DFT results

Formula  Space group  System  Method  Remark  Result
an isolated pair of neutral Mo and Sb atoms  -  lowest electronic state found, head-on collision, by centre-of-mass energy  scalar-relativistic MP2  not checked against measurements  distance of closest approach (at 1 eV) 2.053 Å; distance of closest approach (at 3 eV) 1.945 Å; distance of closest approach (at 100 eV) 1.222 Å; distance of closest approach (at 300 eV) 0.953 Å; distance of closest approach (at 1000 eV) 0.705 Å; distance of closest approach (at 3000 eV) 0.504 Å
fragmentation Ta(HBr)(NH)(a) → Ta(NH)(a) + HBr(a) on (10-11)-oriented ε-TaN with nitrogen termination  -  -  harmonic transition-state theory on RPBE//rev-vdW-DF2  -  log10 of the forward rate constant in s⁻¹ (200 °C) 9.4; log10 of the forward rate constant in s⁻¹ (300 °C) 10.0; log10 of the forward rate constant in s⁻¹ (400 °C) 10.4; log10 of the backward rate constant in s⁻¹ (300 °C, per site at unit coverages) 10.2
MoSe2 (4 ML, layer sequence AbA BcB CbC BaB)  -  registry given bottom first, anions in caps  rev-vdW-DF2  not checked against measurements  lattice constant (fixed at the lone layer's) 3.294 Å; interlayer binding energy (per interface) 22.73 meV/Å²; electrostatic potential step (vacuum above minus below) -109.8 mV; out-of-plane 2D polarization (positive upward) -0.972 pC/m
interstitial H in amorphous In-Ga oxide (In:Ga = 2:1)  -  180-atom sample no. 8, Fermi level at the conduction band minimum, against ½H2  DD-PBE0  a learned potential made the glass; the activation energy is too high, to judge by measurements  lowest formation energy plus long-range migration barrier (charge +1) 0.47 eV
clean W(110) surface  -  reaction MoCp2H2 → C10H11Mo* + H* (by C-H scission; MoCp2H2 = bis(cyclopentadienyl)dihydridomolybdenum) at a full inhibitor layer of acetic acid (bound by AcOH → C2H3O2* + ½ H2; 7.4 per nm²), surface cell area 1.48 nm², p = 10 Pa  transition-state theory on optB88-vdW//r2SCAN+rVV10  not checked against measurements; from a constrained structure, not a true saddle; with estimated vibrations  log10 of the rate constant of the reaction from the adsorbed state in s⁻¹ (250 °C) -63.1
H⁺ fragment ion production via e⁻ + CHI2 → CI2 + H⁺ + 2e⁻ in the gas phase  -  -  PBE0-D3(BJ)//ωB97X-D3(BJ)  not checked against measurements  thermochemical threshold energy at 0 K 17.58 eV
amorphous In-Ga-Zn oxide (In:Ga:Zn = 3:2:1)  -  O atom (bonded to 3 In and 1 Zn; 2.67 Å from the defect) at an O vacancy holding one H (charge +1; as H on metal; the missing O was bonded to 3 In and 1 Ga; nearest metals In at 1.9 Å, In at 2.2 Å, In at 2.6 Å, Ga at 2.7 Å and In at 3.8 Å)  r²SCAN  such values missed their lab check; a learned potential made the glass  quadrupole coupling C_Q of ¹⁷O 3.22 MHz; field-gradient asymmetry η 0.14
transition state for HfCl4 + SiH(NH2)3 → HfHCl3 + SiCl(NH2)3 in the gas phase  -  singlet path; second reactant: a molecular model of a hydride on nitride; surface modeled: silicon nitride  ωB97X-D3(BJ)  another of the model's groups binds in the highest saddle, which may lie too low  magnitude of the imaginary frequency 84 cm-1; Hf-N distance (additional bond between the two reactants) 2.33 Å; Hf-N Mayer bond order (additional bond between the two reactants) 0.43; Hf-Si distance (additional bond between the two reactants) 3.02 Å; Hf-Si Mayer bond order (additional bond between the two reactants) 0.15; total Hirshfeld charge on the first reactant's atoms -0.19 e
isolated P⁰–V⁰ atom pair  -  sign convention: + for a positive V end, state: lowest found  scalar-relativistic r2SCAN  -  dipole moment (0.15 Å apart) -0.37 D; dipole moment (0.2 Å apart) -0.13 D; dipole moment (0.25 Å apart) -1.20 D; dipole moment (0.3 Å apart) 0.97 D; dipole moment (0.35 Å apart) 7.20 D; dipole moment (0.4 Å apart) 7.05 D
gas-phase reaction CH3CH(OH)CH2NCH2 → CH3CHCHNCH2 + H2O  -  -  PBE0-D3(BJ)  not checked against measurements  reaction enthalpy at 298 K 44.0 kJ/mol; reaction entropy at 298 K and 1 bar 155 J/(mol K)
Si dangling bond back-bonded to two Si atoms and one O atom near the interface of a Si(001)/SiO2/La-doped HfO2 stack  -  at a depth of 0.4 Å in Si, measured from interface 4 between its lower (001) face and SiO2  HSE06  one site in one model; this method failed its lab check  transition level above valence band of Si (+1/0) 0.26 eV; transition level above valence band of Si (0/-1) 1.13 eV
non-crystalline In-Zn oxide of metal composition In:Zn = 1:1  -  O atom (bonded to 3 In and 1 Zn; 3.77 Å from the defect) at interstitial H (charge -1; as a hydroxyl; nearest metals In at 2.6 Å, Zn at 2.6 Å, In at 2.6 Å, Zn at 2.7 Å and In at 2.9 Å)  r²SCAN  not checked against measurements; a learned potential made the glass; it may ionize in a larger cell; metals trap two of the electrons, and in HSE06 such forms are almost never as stable as charge +1; without the cell's charged background, about 0.2 eV higher per unit of positive charge; with the core hole its sign may differ  initial-state O 1s binding-energy shift (relative to its element's mean in the defect-free film) 0.32 eV; initial-state O 1s binding-energy shift (relative to the same atom without the defect) 0.08 eV
interstitial N at the Σ5 (310)[001] symmetric tilt grain boundary in CsCl-type NiAl  -  one solute atom per 0.78 nm²  PBEsol  not checked against measurements  Rice-Wang change in the work of separation per solute atom (negative if embrittling) (solute at its most stable site on either fracture surface) -1.14 eV
polar tetragonal (P4mm) BaTiO3(001) slab between the (001) faces of two short-circuited chromium electrodes  -  17 cation planes thick, ending in TiO2, bcc Cr strained to fit the film, abrupt single-domain model, planes counted from the interface that the polarization points away from  r2SCAN+rVV10  not checked against measurements  out-of-plane polar cation-anion offset in cation plane 13 0.10 Å; out-of-plane polar cation-anion offset in cation plane 14 0.08 Å; out-of-plane polar cation-anion offset in cation plane 15 0.09 Å; out-of-plane polar cation-anion offset in cation plane 16 0.07 Å; out-of-plane polar cation-anion offset in cation plane 17 0.06 Å
reaction Ir(cod)Cp(g) + 5/4 CH3CH(CH3)OH(g) → Ir(s) + 13/8 cod(g) + 5/4 CH3C(CH2)OH(g)  -  cod: 1,5-cyclooctadiene  r2SCAN+rVV10//rev-vdW-DF2  this method missed its lab check, putting depositions too far uphill  electronic reaction energy 0.60 eV; reaction free energy with each gas at 1 bar (200 °C) -0.02 eV; reaction free energy with each gas at 1 bar (300 °C) -0.15 eV; reaction free energy with each gas at 1 bar (400 °C) -0.28 eV
gas-phase dissociative ionization e⁻ + GaMe2(SH) → GaMe(SH)⁺ + CH3 + 2 e⁻  -  -  PBE0-D3(BJ)//ωB97X-D3(BJ)  not checked against measurements  thermochemical threshold energy at 0 K 9.71 eV
oxygen vacancy defect in an amorphous Al2O3 capacitor with top and bottom Ru(0001) electrodes  -  3.5 angstrom from the electrode's outer atomic plane at interface no. 1, inside non-crystalline Al2O3, bonding partners 3 Al, 10.5×10¹³ per square centimetre  r²SCAN  one site in one model; includes a wider rearrangement of the stack; not checked against measurements  formation energy at the electrode's Fermi level (against O2 molecules) 5.30 eV; scavenging energy to move this site's O into the electrode (negative if favourable) (between the electrode's inner atoms) 6.24 eV; energy to move this site's O to the nearer interface (negative if favourable) 2.18 eV
α-Al2O3  R-3c  Ge on Al's site  r2SCAN with HSE06 band edges  a charge may not be stable; an unsure finite-size correction; the host's gap may be too narrow; this method missed its lab check  transition level above valence band (-2/-3) 7.99 eV; transition level below conduction band (-2/-3) 0.12 eV
a shorted capacitor of tetragonal (P4mm) PbTiO3 (001) between IrO2-ended SrIrO3(001) electrodes  -  17 cation planes thick, ending in PbO, cubic perovskite SrIrO3 strained to fit the film, abrupt single-domain model, at the interface that the polarization points away from  r2SCAN+rVV10  not checked against measurements  areal density of contacts from the film's O to the electrode's Ir 6.6 per nm²; shortest length of contacts from the film's O to the electrode's Ir 1.95 Å; mean length of contacts from the film's O to the electrode's Ir 1.95 Å
α-cristobalite SiO2(101) with 4.9 Si-H per nm²  -  etch step (*O)3SiH + HCl(g) → (*O)2SiHCl + *OH (HCl breaking the Si-O back bond), cell area 1.63 nm²  transition-state theory on HSE06-D3(BJ)//r2SCAN+rVV10  r2SCAN+rVV10 missed its lab check on barriers  log10 of the rate of crossing the barrier in s⁻¹ (from the gas at 1 Torr, per free site, 25 °C) -17.1; log10 of the rate of crossing the barrier in s⁻¹ (from the gas at 1 Torr, per free site, 250 °C) -8.8; log10 of the rate of crossing the barrier in s⁻¹ (from the gas at 1 Torr, per free site, 600 °C) -4.3; log10 of the rate constant of crossing the barrier in s⁻¹ (from the adsorbed state, 25 °C) -11.7; log10 of the rate constant of crossing the barrier in s⁻¹ (from the adsorbed state, 250 °C) -1.8
reaction Ru(CH3C(O)CHC(CH2)O)(acac)(CO)2* → Ru(acac)(CO)2* + CH3C(O)CHC(CH2)O* on Ru(10-11)  -  acac: acetylacetonate  RPBE//rev-vdW-DF2  close to its periodic image, so may depend on the cell's size  activation barrier from the adsorbed reactant 1.13 eV
gas-phase dissociation GaMe2(NHtBu) → GaMe(NHtBu) + CH3  -  -  r2SCAN-D4//ωB97X-D3(BJ)  not checked against measurements  bond dissociation energy at 0 K 2.98 eV
gaseous PdCp(NH2)  -  name: amido(cyclopentadienyl)palladium  PBE0-D3(BJ)//ωB97X-D3(BJ)  -  electronic energy of the triplet relative to the singlet 0.08 eV
gas-phase dissociation HfMeF3 → HfF3 + CH3  -  -  PBE0-D3(BJ)//ωB97X-D3(BJ)  not checked against measurements  bond dissociation energy at 0 K 3.37 eV